Calculated properties

compound, symmetry, system, theory, remark, substitutional energy [eV]
tetragonal MgTi, #129, "Mn_Mg, 1 out of 18", r²SCAN+rVV10, doubtful: it includes the strain energy of another functional's geometry, 0.18
monoclinic La6AuAg, #12, "Li_Ag, 1 out of 4", DFT-r2SCAN, -, 0.42
Cu2CdGeSe2Te2, C2, "Si substituting for Ge, 1 in 4", DFT-HSE06, doubtful: it includes the strain energy of another functional's geometry, -0.25
delta-Al3Ni2, P-3m1, "Fe substituting for Al (11-fold site), 1 in 18", SCAN, doubtful: it includes the strain energy of another functional's geometry, 1.71
Hg2SiTe4, I-4, "B substituting for Si, 1 in 5", DFT-PBEsol, -, 1.35
orthorhombic Sr4PSe2, #63, "As_P, 1 out of 6", DFT-PBEsol, -, -0.19
zinc-blende HgSe, F-43m, "Cu substituting for Hg, 1 in 16", DFT-PBEsol, -, 0.30
tetragonal Sc4RhPd3, #123, "In_Pd (next to 6 Pd and 8 Sc), 1 out of 12", r²SCAN+rVV10, -, 1.03
TiS, P-6m2, "Re substituting for Ti, 1 in 18", rev-vdW-DF2, doubtful: it includes the strain energy of another functional's geometry, 3.81
MnFeBr4, R-3m, "Se substituting for Br (next to 3 Mn), 1 in 16", rVV10, -, 1.46
Re3SnS4Te4, R3m, "As substituting for S (next to 3 Re), 1 in 16", DFT-HSE06, doubtful: it includes the strain energy of another functional's geometry, 0.86
Zn3V2O8, Cmce, "Bi substituting for V, 1 in 4", SCAN+rVV10, doubtful: it includes the strain energy of another functional's geometry, 7.36
cubic KVCl6, #216, "Mo_V, 1 out of 4", DFT-r2SCAN, -, 0.88
trigonal Ga5Al3N6As2, #156, "Ge_As (next to 4 Ga), 1 out of 6", DFT (LDA), doubtful: it includes the strain energy of another functional's geometry, 0.03
tetragonal TaW2Mo5, #139, "Zr_W, 1 out of 8", DFT-r2SCAN, -, 0.03
triclinic Sc3S4, #2, "O_S (5-fold site), 1 out of 16", rMS-RPBEl, doubtful: it includes the strain energy of another functional's geometry, -1.01
monoclinic ScBiS3, #11, "P_S (next to 3 Bi), 1 out of 24", DFT (LDA), doubtful: it includes the strain energy of another functional's geometry, 2.25
monoclinic AsSBr, #11, "Zn_As, 1 out of 8", r²SCAN+D3(BJ)-ATM, -, -0.75
cubic Zr4Co7Ge6, #229, "Ag_Zr, 1 out of 8", vdW-DF-C09, doubtful: it includes the strain energy of another functional's geometry, 3.01
rhombohedral Bi2Sb2Te3, #166, "Pb_Bi, 1 out of 8", PET-OMAD-S+D3(BJ) (machine-learned potential), -, 0.32
chalcopyrite cadmium germanium arsenide, -, "Te_As, 1 out of 16", AM05, doubtful: it includes the strain energy of another functional's geometry, 0.40
monoclinic Rb2Ag2GeS4, #15, "Ca_Ag (site 1 of 2), 1 out of 8", DFT-PBEsol, -, -2.05
tetragonal HfTi2In, #123, "Pb_In, 1 out of 8", OFR2, doubtful: it includes the strain energy of another functional's geometry, 0.38
hexagonal Pt3In2, #194, "Hg_In (site 2 of 3), 1 out of 16", DFT-PBEsol, doubtful, 1.15
orthorhombic CdHg3STe3, #38, "Cl_S, 1 out of 4", DFT (LDA), -, -0.06
monoclinic Ga6NP3As2, #6, "Zn_Ga (site 5 of 6), 1 out of 12", DFT-r2SCAN, -, 0.39
tetragonal MgZnSn2As4, #82, "S_As, 1 out of 16", DFT-HSE06, doubtful: it includes the strain energy of another functional's geometry, 0.20
tetragonal CdZn4O5, #119, "Bi_Cd, 1 out of 5", DFT-r2SCAN, -, 1.51
zinc silicate-V, -, "Bi_Si, 1 out of 4", SevenNet-l3i5+D3(BJ) (machine-learned potential), -, 5.98
AgAl7, Fm-3m, "Cd substituting for Ag, 1 in 4", WC, doubtful: it includes the strain energy of another functional's geometry, 0.33
NaCl-type manganese mononitride, -, "Pb_Mn, 1 out of 16", DFT-HSE06, not the ground state, 4.09
monoclinic La3IrPt2, #12, "Ag_Pt (site 2 of 2), 1 out of 12", DFT (LDA), doubtful: it includes the strain energy of another functional's geometry, 2.03